Calculated properties

Within r2SCAN+rVV10, C2H2 on unpassivated C54-TiSi2(001) (molecular adsorbate, areal density 0.64 nm⁻²) (remark: not checked against measurements; the thin slab distorts; the surface is metastable, as it has a lower form) is found to have an adsorption energy, negative when adsorption is favourable of -3.20 eV.
Within DD-PBE0, F at an interstitial site in amorphous In-Ga oxide (In:Ga = 1:2 at. ratio) (site occupied as fluoride at defect charge -1, F bound 2.00 Å from Ga and 2.17 Å from In, electron chemical potential at the CBM, ½F2 reference state) (remark: a learned potential made the glass; not checked against measurements; one site in one model) is found to have an E_form, charge state -1 of -3.37 eV.
Within rev-vdW-DF2, adsorbed SiCl on Ni/Si-terminated NiSi(111) is found to have a minimum Si-Si bond length between adsorbate and surface of 2.37 Å, a shortest interfacial Si–Ni bond, adsorbate Si to surface Ni of 2.52 Å and an internal Si-Cl bond length of the adsorbate of 2.10 Å.
Within r2SCAN + a Boltzmann size-effect model, L12 Rh3Zr (monocrystalline with (110) top facet, current flow along [001], zero surface specularity) (remark: not checked against measurements; its bulk resistivity comes from a calculation that missed its lab check) is found to have a ρ(295 K) of a square wire, w = h = 5 nm of 23.2 μΩ-cm, a ρ(295 K) of a square wire, w = h = 10 nm of 17.7 μΩ-cm and a ρ(295 K) of a square wire, w = h = 20 nm of 14.7 μΩ-cm.
Within B2GP-PLYP-D3(BJ)//ωB97X-D3(BJ), gaseous PHEt (name: ethylhydridophosphorus) (remark: not checked against measurements) is found to have a vertical ionization potential of 8.71 eV, a first adiabatic ionization energy (cation relaxes to a rearranged structure) of 7.97 eV, a vertical electron affinity (VEA) of 0.76 eV, an AEA of 0.88 eV and a first VDE of the corresponding monoanion of 0.89 eV.
Within DFT (LDA), the polar Pca2₁ phase of ZrO2 with 6.25 cat.% Mn and compensating vacancies on 3.12% of O sites (zero stress, single Zr30Mn2O62 SQS, homogeneous polarization switching via Pbcm, O ions crossing the cation planes) (remark: the same calculation in r2SCAN+rVV10 missed its lab check; real films switch at far lower fields) is found to have an E_c (intrinsic, max. path slope, forward) of 14.0 MV/cm and an intrinsic E_c from the steepest slope of the path (backward) of 14.0 MV/cm.
the reaction Ta(N(CH3)2)N* → TaN* + N(CH3)2* on N-terminated ε-TaN(10-11) was studied in RPBE//rev-vdW-DF2 (remark: this method puts whole depositions too far uphill), where its reaction energy at infinite separation of the adsorbed species equals 0.34 eV.
Si-Ge bond breaking by F⁻(aq) in SiGe modeled as a SiH3-GeH3 cluster (3 additional explicit water molecules, 1 M etchant, associative mechanism) was studied in ωB97M-V/C-PCM//B3LYP-D4 (remark: this method missed its lab check; no saddle was found, so a constrained structure stands in for it; in ωB97M-V/SMD it lies below a neighboring minimum, so is no barrier from that side), where its ΔG_TS2 relative to the free reactants (Si-Ge breaking, T = 25 °C) equals 51.7 kJ mol⁻¹.
the gas-phase dissociative electron attachment e⁻ + TaCl4(OMe) → TaCl4⁻ + OCH3 was studied in ωB97M-V//ωB97X-D3(BJ) (remark: not checked against measurements; a ground state's spin is unsure), where its 0 K thermochemical limit for the reaction equals 2.02 eV.
Within DFT (r2SCAN), a Ga atom (with a share of the trapped electrons; neighbours O at 1.88, 1.92 and 1.93 Å; nearest metal Zn at 2.35 Å; 3.33 Å from the defect) at interstitial H (charge -1; as a hydroxyl; nearest metals Ga at 2.4 Å, Zn at 2.4 Å, Ga at 2.7 Å, Ga at 2.9 Å and Ga at 2.9 Å) in amorphous Ga-Zn-O with Ga:Zn = 2:1 (remark: a learned potential made the glass; metals trap two of the electrons, and in HSE06 such forms are almost never as stable as charge +1; includes a lasting rearrangement of the glass) is found to have a change in s-orbital occupation in the atomic sphere relative to the same atom in the defect-free structure of 0.15.
Within r2SCAN+rVV10, Pca2_1 ZrO2:(Gd,Ti) with 6.25% Gd and 3.12% Ti on the cation sublattice and 1.56% charge-compensating V_O on the O sublattice (no applied stress, random alloy modelled by one Zr29Gd2TiO63 SQS, single-domain, axis convention: 1 the longest axis, 3 parallel to P on the fluorite-referenced branch) (remark: not checked against measurements; uncertain, as one strain is very soft) is found to have a piezoelectric coefficient d33 of -2.1 pm/V, a piezoelectric coefficient d31 of -2.6 pm/V, a piezoelectric coefficient d32 of -3.1 pm/V, a piezoelectric coefficient d15 of -2.6 pm/V and a piezoelectric coefficient d24 of 10.2 pm/V.
Within rev-vdW-DF2//r2SCAN+rVV10, the etch step (*O)SiF3 + FNO(g) → *ONO + SiF4(g) (FNO breaking the last Si-O back bond; once the site has reacted with 2 HF) on SiO2(101) (α-cristobalite, 4.9 F/nm²) (cell area 1.63 nm²) (remark: not checked against measurements) is found to have a ΔE_ads prior to reaction (< 0 when bound) of -0.47 eV, an E_rxn (non-interacting products minus non-interacting reactants) of -0.09 eV, an energy of reaction for the most favourable site examined, with reactants and products at infinite separation of -0.16 eV, an E(adsorbed products) − E(separated reactants) of -0.30 eV and a desorption energy of the gas-phase product of 0.21 eV.